Calculated properties

When the elementary step H2* → 2H* on Mo(321) with an I precoverage of 6.3 × 10¹⁴ atoms/cm² (in-plane cell area 1.11 nm²) is calculated with rev-vdW-DF2 (remark: this method missed its lab check on clean surfaces' barriers; getting through the layer probably has a higher barrier; the saddle is mainly another motion than the bond's breaking), the activation barrier for the back reaction starting from separately adsorbed products is 1.20 eV and the transition-state energy referenced to the vapour-phase reactant is 0.00 eV.